Calculated properties

a slab model of the monoclinic ZrO<sub>2</sub> (110) surface (P21/c, free-standing, 8 cation layers) (-1.5% in-plane biaxial strain, unpassivated) was studied in PBEsol on r2SCAN+rVV10 geometries (remark: not checked against measurements), where its surface energy γ (mean of both faces, relative to the equally strained crystal) equals 1.43 J m-2, its formation energy from unstrained monoclinic (P21/c) bulk equals 430.5 meV per cation, its E<sub>rel</sub> of the parent bulk at equal strain (ref. unstrained bulk m-phase, P21/c) equals 12.4 meV per cation and its absolute electrostatic potential energy difference between the vacuum regions on either side of the slab equals 0.00 eV.

a slab model of the monoclinic HfO<sub>2</sub> (-111) surface (P21/c, free-standing, 5 cation layers) (+3% in-plane biaxial strain, unpassivated) was studied in r2SCAN+rVV10 (remark: not checked against measurements), where its surface energy γ (mean of both faces, relative to the equally strained crystal) equals 1.61 J m-2, its formation energy from unstrained monoclinic (P21/c) bulk equals 540.6 meV per cation, its E<sub>rel</sub> of the parent bulk at equal strain (ref. unstrained bulk m-phase, P21/c) equals 77.0 meV per cation and its absolute electrostatic potential energy difference between the vacuum regions on either side of the slab equals 0.00 eV.